formula	case	method	remark	result
bare (0001) β-Si<sub>3</sub>N<sub>4</sub>	N atom (bonded to 2 C and Hf) of intact adsorbed HfCp(NMe2)3, areal coverage of 0.67 per square nanometer	HSE06 ΔSCF on r²SCAN+rVV10 geometries	its lab check passed, but had no case like this; the surface is metastable, as it has a lower form; partly dissociated, with a bond stretched by over 18%; at best metastable, as a reacted form is lower	N 1s BE (vs. E<sub>vac</sub> of the adsorbate-free surface, one-point calibration to experiment) 403.25 eV; binding energy offset of the nitrogen 1s photoemission peak from the substrate's own peak 0.59 eV
bare TiN(100)	surface N atom (bonded to 5 Ti, and to Si of the adsorbate; 0.3 Å above the adsorbate-free surface's top heavy atom) beside the adsorbed product of the step SiMe3(NHSiMe3) → SiMe3* + NHSiMe3*, coverage 0.86 per nm²	r²SCAN ΔSCF on r²SCAN+rVV10 geometries	its lab check passed, but had no case like this; the program warned about the relaxation's electronic state; the product may have lower forms	N 1s binding energy (referenced to the Fermi level, calibrated to one measured line) 397.62 eV; binding energy offset of the nitrogen 1s photoemission peak from the substrate's own peak 0.40 eV; initial-state contribution to the N 1s core-level shift relative to the substrate peak 0.08 eV; N 1s core-level shift from the substrate line (final-state part only) 0.32 eV
bare MgO(100)	N atom (bonded to 2 C and Si, and to Mg of the surface; one of 2 alike) of intact adsorbed SiH2(NEt2)2, coverage 0.57 per nm²	r²SCAN ΔSCF on r²SCAN+rVV10 geometries	its lab check passed, but had no case like this	N 1s BE (vs. E<sub>vac</sub> of the adsorbate-free surface, one-point calibration to experiment) 402.68 eV
bare Cu(111) slab	N atom (bonded to 2 C and Ti; N-C 1.45 to 1.46 Å, N-Ti 1.91 Å) of intact adsorbed Ti(NMe2)4, areal coverage of 0.67 per square nanometer	RPBE ΔSCF on r²SCAN+rVV10 geometries	its lab check passed, but had no case like this	N 1s binding energy (referenced to the Fermi level, calibrated to one measured line) 398.18 eV